Computed values

r²SCAN predicts that Ca8CuGa2 (C2/m) has a width of the photon-energy range with hyperbolic dispersion of 0.00 eV and a ⟨ε2^inter⟩ (800–2500 nm) of 33.
r²SCAN predicts that Mg3ZnGa3Ge2 (P-62m) has a width of the photon-energy range with hyperbolic dispersion of 0.00 eV and a ⟨ε2^inter⟩ (800–2500 nm) of 31.
r²SCAN gives NiZnSi (P4/nmm) a width of the photon-energy range with hyperbolic dispersion of 0.00 eV and a ⟨ε2^inter⟩ (800–2500 nm) of 24.
r²SCAN gives Sr2Ir3 (Cmce) a width of the photon-energy range with hyperbolic dispersion of 0.38 eV and a ⟨ε2^inter⟩ (800–2500 nm) of 26.
r²SCAN predicts that Sr3Al11 (Immm) has a width of the photon-energy range with hyperbolic dispersion of 0.00 eV and a ⟨ε2^inter⟩ (800–2500 nm) of 44.
r²SCAN gives AgNiTe2 (R-3m) a width of the photon-energy range with hyperbolic dispersion of 0.00 eV and a ⟨ε2^inter⟩ (800–2500 nm) of 34.
r²SCAN predicts that Li2Mg8Ni (C2/m) has a width of the photon-energy range with hyperbolic dispersion of 0.00 eV and a ⟨ε2^inter⟩ (800–2500 nm) of 31.
r²SCAN gives Y2ScZn2 (Immm) a width of the photon-energy range with hyperbolic dispersion of 0.00 eV and a ⟨ε2^inter⟩ (800–2500 nm) of 30.
r²SCAN predicts that Mg2GaAl2 (Cmmm) has a width of the photon-energy range with hyperbolic dispersion of 0.00 eV and a ⟨ε2^inter⟩ (800–2500 nm) of 52.
r²SCAN predicts that CaLa2Cu (P4mm) has a width of the photon-energy range with hyperbolic dispersion of 0.00 eV and a ⟨ε2^inter⟩ (800–2500 nm) of 41.
r²SCAN gives Rh3Zn2In2 (C2/m) a width of the photon-energy range with hyperbolic dispersion of 0.00 eV and a ⟨ε2^inter⟩ (800–2500 nm) of 23.
r²SCAN gives Ni2Au2In (P4/mbm) a width of the photon-energy range with hyperbolic dispersion of 0.00 eV and a ⟨ε2^inter⟩ (800–2500 nm) of 38.
r²SCAN gives Ba2Ni2In3 (C2/m) a width of the photon-energy range with hyperbolic dispersion of 0.00 eV and a ⟨ε2^inter⟩ (800–2500 nm) of 29.
r²SCAN gives Ag3In2Ga2 (C2/m) a width of the photon-energy range with hyperbolic dispersion of 0.00 eV and a ⟨ε2^inter⟩ (800–2500 nm) of 50.
r²SCAN gives LaSc5In4 (P4/mmm) a width of the photon-energy range with hyperbolic dispersion of 0.00 eV and a ⟨ε2^inter⟩ (800–2500 nm) of 39.
r²SCAN predicts that Ca2Au5Ga3 (P-4m2) has a width of the photon-energy range with hyperbolic dispersion of 0.00 eV and a ⟨ε2^inter⟩ (800–2500 nm) of 37.
r²SCAN predicts that SrAl5 (P6/mmm) has a width of the photon-energy range with hyperbolic dispersion of 0.00 eV and a ⟨ε2^inter⟩ (800–2500 nm) of 51.
r²SCAN predicts that BaPdCuSi (R3m) has a width of the photon-energy range with hyperbolic dispersion of 0.48 eV and a ⟨ε2^inter⟩ (800–2500 nm) of 16.
r²SCAN gives LaZnGa4 (Cmcm) a width of the photon-energy range with hyperbolic dispersion of 0.00 eV and a ⟨ε2^inter⟩ (800–2500 nm) of 65.
r²SCAN gives Y4RhIr3 (P4/mmm) a width of the photon-energy range with hyperbolic dispersion of 0.00 eV and a ⟨ε2^inter⟩ (800–2500 nm) of 51.
r²SCAN gives Ca2Ni2Ge (Fdd2) a width of the photon-energy range with hyperbolic dispersion of 0.00 eV and a ⟨ε2^inter⟩ (800–2500 nm) of 36.
r²SCAN predicts that ZrMoAl (Imma) has a width of the photon-energy range with hyperbolic dispersion of 0.00 eV and a ⟨ε2^inter⟩ (800–2500 nm) of 44.
r²SCAN predicts that SrZn5Ga7 (Imm2) has a width of the photon-energy range with hyperbolic dispersion of 0.00 eV and a ⟨ε2^inter⟩ (800–2500 nm) of 102.
r²SCAN gives Mg2Zn2In (Cmmm) a width of the photon-energy range with hyperbolic dispersion of 0.00 eV and a ⟨ε2^inter⟩ (800–2500 nm) of 40.
r²SCAN gives Ca2Pd4GeP3 (P-4m2) a width of the photon-energy range with hyperbolic dispersion of 0.00 eV and a ⟨ε2^inter⟩ (800–2500 nm) of 32.
r²SCAN predicts that ScInGa2 (P4/mmm) has a width of the photon-energy range with hyperbolic dispersion of 0.00 eV and a ⟨ε2^inter⟩ (800–2500 nm) of 29.
r²SCAN predicts that La2RuGa (P21/m) has a width of the photon-energy range with hyperbolic dispersion of 0.00 eV and a ⟨ε2^inter⟩ (800–2500 nm) of 47.
r2SCAN+rVV10 gives Sn3S4 (R-3m) a width of the photon-energy range with hyperbolic dispersion of 0.00 eV and a ⟨ε2^inter⟩ (800–2500 nm) of 20.
r²SCAN predicts that BaAu3Al4 (P4/mmm) has a width of the photon-energy range with hyperbolic dispersion of 0.00 eV and a ⟨ε2^inter⟩ (800–2500 nm) of 32.
r²SCAN predicts that Ca4InAl (C2/c) has a width of the photon-energy range with hyperbolic dispersion of 0.07 eV and a ⟨ε2^inter⟩ (800–2500 nm) of 39.
r²SCAN predicts that Sr2Rh3Ir (R-3m) has a width of the photon-energy range with hyperbolic dispersion of 0.00 eV and a ⟨ε2^inter⟩ (800–2500 nm) of 50.
r²SCAN gives Nb5Mo4Ir (P4/mmm) a width of the photon-energy range with hyperbolic dispersion of 0.00 eV and a ⟨ε2^inter⟩ (800–2500 nm) of 68.